Simulation summary

r²SCAN run on indium zinc oxide (amorphous, 1 In per 5 Zn), O atom (of a hydroxyl; neighbours Zn at 1.98 Å (which has 4 O), Zn at 2.01 Å (5 O), Zn at 2.14 Å (5 O); H at 0.968 Å; 0.97 Å from the defect) at interstitial H (charge -1; as a hydroxyl; nearest metals Zn at 2.2 Å, Zn at 2.3 Å, Zn at 2.4 Å, Zn at 2.4 Å and Zn at 2.5 Å) (remark: not checked against measurements; a learned potential made the glass; metals trap two of the electrons, and in HSE06 such forms are almost never as stable as charge +1; includes a lasting rearrangement of the glass; without the cell's charged background, about 0.2 eV higher per unit of positive charge; with the core hole its sign may differ) finished: initial-state ΔBE(O 1s) vs. the O mean in the defect-free film = 0.27 eV, defect-induced initial-state shift in the O 1s binding energy of the same atom = 0.47 eV
r²SCAN run on indium zinc oxide (amorphous, 1 In per 3 Zn), O atom (bonded to 4 Zn; 2.69 Å from the defect) at an O vacancy holding two H (charge 0; as two H on metals; the missing O was bonded to 4 Zn; nearest metals Zn at 1.7 Å, Zn at 2.0 Å, Zn at 2.5 Å, Zn at 3.1 Å and Zn at 3.4 Å) (remark: not checked against measurements; a learned potential made the glass; includes a lasting rearrangement of the glass; with the core hole its sign may differ) finished: initial-state ΔBE(O 1s) vs. the O mean in the defect-free film = -0.11 eV, defect-induced initial-state shift in the O 1s binding energy of the same atom = 0.08 eV